Simulation summary

KP2N3F2 (P321) | r2SCAN | formation enthalpy -1.50 eV/atom
WTiLi2O6 (Pc) | r2SCAN | formation enthalpy -2.67 eV/atom
ScMgCu4 (F-43m) | r2SCAN | formation enthalpy -0.23 eV/atom
Ag3O (R-3c) | r2SCAN | formation enthalpy 0.02 eV/atom
Rh3PrB2 (P6/mmm) | PBEsol | formation enthalpy -0.67 eV/atom
In2AgNa3 (Fd-3m) | r2SCAN | formation enthalpy -0.20 eV/atom
NaRbF2 (R-3m) | r2SCAN+rVV10 | formation enthalpy -2.88 eV/atom
Al2Pt2Ba (P4/nmm) | r2SCAN+rVV10 | formation enthalpy -0.94 eV/atom
B3 AlSb, NM calculation | r2SCAN | formation enthalpy -0.26 eV/atom; vs observed: AlSb (F-43m): formation enthalpy = -50.2 kJ/mol
SrBaNH (R3m) | r2SCAN+rVV10 | formation enthalpy -0.76 eV/atom
ThBi12O20 (I23) | r2SCAN | formation enthalpy -1.49 eV/atom
HgSr2Na2 (P4/mmm) | r2SCAN | formation enthalpy -0.23 eV/atom
SbTe (P-3m1) | r2SCAN+rVV10 | formation enthalpy -0.11 eV/atom
NiMgLu4 (F-43m) | r2SCAN | formation enthalpy -0.19 eV/atom
Sn2AuCs2 (C2/c) | r2SCAN | formation enthalpy -0.37 eV/atom
Ba2S3 (Ibam) | r2SCAN+rVV10 | formation enthalpy -1.69 eV/atom